Computed values

Formula	Symmetry	System	Method	Remark	Result
Ti<sub>3</sub>CoAl<sub>8</sub> intermetallic	P2/m	neutral Al vacancy defect (site 3 of 5), 24-atom cell	EV93	-	density of electronic states g(E) within roughly 0.4 eV on either side of the Fermi level 0.569 states/eV per atom
WP2	Cmc21	(100) surface, 7.9 Å film	HISS	-	E<sub>vac</sub> − E<sub>F</sub> 4.87 eV
pilsenite (Bi<sub>4</sub>Te<sub>3</sub>)	-	Sr dopant on a Bi site (6-fold site), 1 in 16	DFT (r2SCAN)	-	a 4.476 Å; c-axis lattice parameter 43.85 Å; doped-site bond distance d<sub>avg</sub>, averaged over the 6 nearest neighbours 3.279 Å; per-atom volume change ΔV/V<sub>0</sub> 0.802 %
vanadium iron gallium selenide (V<sub>3</sub>FeGaSe<sub>8</sub>)	R3m	-	DFT (r2SCAN)	-	a 7.202 Å; c-axis lattice parameter 17.39 Å
Ge<sub>2</sub>MnSe<sub>4</sub>	R-3m	Ti dopant on a Mn site, 1 in 4	DFT (PBEsol)	-	density of electronic states g(E) within roughly 0.4 eV on either side of the Fermi level 0.362 states/eV per atom; spin polarisation near the Fermi level 36.61 %; total spin moment m<sub>s</sub> of the cell 10.65 Bohr magnetons; maximum site-projected spin moment 3.923 Bohr magnetons
cobalt(III) phosphate (CoPO<sub>4</sub>)	Pnma	Mg dopant on a Co site, 1 in 8	hybrid DFT (HSE06)	not the ground state; doubtful: it includes the strain energy of another functional's geometry	substitutional energy -1.07 eV
RbCl2F	P4/mmm	neutral Cl vacancy, 32-atom cell	hybrid DFT (HSE06)	doubtful: two programs disagree under PBEsol	maximum site-projected spin moment 0.540 Bohr magnetons
Ru<sub>3</sub>RhAl<sub>4</sub> intermetallic	P4/mmm	(110) facet, 8.4 Å film	DFT (r2SCAN)	-	density of electronic states g(E) within roughly 0.2 eV on either side of the Fermi level 0.727 states/eV per atom
ordered Hf<sub>0.5</sub>Zr<sub>0.5</sub>S<sub>1.25</sub>Te<sub>0.75</sub>	-	Cl dopant on a S site (site 3 of 5) in a sheet, 1 in 15	DFT (PBEsol)	-	substitutional energy -0.40 eV
GaGeSe	R-3m	-	PET-OMat-S+D3(BJ) (machine-learned potential)	without LO-TO splitting	top zone-centre optical mode 298 1/cm
Y2SSe2	Immm	-	WC	-	harmonic average of the effective mass of holes over crystal directions 0.395 m_e
ordered Mo<sub>1.5</sub>W<sub>1.5</sub>Ir<sub>2</sub>Ni	Imm2	-	r2SCAN+rVV10	-	density of electronic states g(E) within roughly 0.4 eV on either side of the Fermi level 0.748 states/eV per atom
Co4V2SiGe3	Amm2	-	PET-OMat-S (machine-learned potential)	-	volume 13.4 Å³/atom
InGa7P8	R3m	C substituting for P (site 3 of 8), 1 in 24	hybrid DFT (HSE06)	-	calculated maximum gap around the Fermi energy 1.884 eV; calculated energy of the lowest unoccupied state relative to the highest occupied state 0.000 eV
lithium tantalum niobium oxide (LiTaNb<sub>2</sub>O<sub>8</sub>)	P-1	-	DFT (PBEsol)	-	polycrystalline transverse sound velocity 3.158 km/s; elastic Debye temperature θ<sub>D</sub> 464.6 K
ordered Hg<sub>0.5</sub>Zn<sub>0.5</sub>S<sub>0.75</sub>Te<sub>0.25</sub>	P3m1	-	Stillinger-Weber (force field)	-	bulk modulus K 85 GPa
PtAl5	I4/mcm	Au substituting for Pt, 1 in 4	SCAN	doubtful	density of electronic states g(E) within roughly 0.4 eV on either side of the Fermi level 0.216 states/eV per atom
Ru<sub>3</sub>Ir<sub>2</sub>NiAl<sub>2</sub> intermetallic	P4/mmm	-	optB88-vdW	doubtful: it includes the strain energy of another functional's geometry	ΔE<sub>f</sub> -0.27 eV atom⁻¹
Hf2Ta3Mo3C8	P1	neutral Ta-on-Hf antisite (site 1 of 2), 32-atom cell, from the pure elements	DFT (r2SCAN)	-	formation enthalpy 0.74 eV
Hf<sub>6</sub>GaBi<sub>2</sub> intermetallic	P-62m	neutral Hf vacancy defect (12-fold site), 27-atom cell	DFT (r2SCAN)	-	density of electronic states g(E) within roughly 0.4 eV on either side of the Fermi level 0.552 states/eV per atom
TiTaNb2C3	R3m	(11-20) surface, 4.7 Å film	DFT (r2SCAN)	-	surface formation energy 3.37 J/m²
CoTeBr	Pmmn	2D form, 2 layers	MVS	-	E<sub>vac</sub> − E<sub>F</sub> 6.07 eV
Zr2Ni2Ag	P4/mbm	-	AM05	-	density of electronic states g(E) within roughly 0.4 eV on either side of the Fermi level 0.771 states/eV per atom
D022 titanium trialuminide	-	Mo dopant on a Ti site, 1 in 9	DFT (PBEsol)	-	substitutional energy 0.23 eV
rock-salt cadmium monosulfide	Fm-3m	Sc dopant on a Cd site, 1 in 16	DFT (PBEsol)	doubtful	substitutional energy -3.13 eV
HfV2O6	C2/m	(110) surface, 12.9 Å film	MACE-MPA-0 (machine-learned potential)	-	surface formation energy 0.73 J/m²
Sr3CaPd4Cu2Ge6	Cm	-	vdW-DF2	doubtful: it includes the strain energy of another functional's geometry	ΔE<sub>f</sub> -0.51 eV atom⁻¹
Ge<sub>8</sub>SiC	Imm2	-	DFT (r2SCAN)	-	a 3.840 Å; lattice parameter b 3.840 Å; c-axis lattice parameter 27.27 Å
LuScPd2	Immm	-	optB88-vdW	-	density of electronic states g(E) within roughly 0.4 eV on either side of the Fermi level 0.651 states/eV per atom
Hf4AlP	I422	Nb substituting for Hf, 1 in 16	WC	-	density of electronic states g(E) within roughly 0.4 eV on either side of the Fermi level 0.485 states/eV per atom
Al21Si2P10As9	P1	close pair	DFT-LDA	doubtful: it includes the strain energy of another functional's geometry	E<sub>int</sub> of the pair (< 0 for attraction) -0.476 eV
(110) ordered Cd<sub>0.5</sub>Zn<sub>0.5</sub>S surface	Pmc2<sub>1</sub>	10.2 Å film	N12	-	CBM depth below vacuum 3.81 eV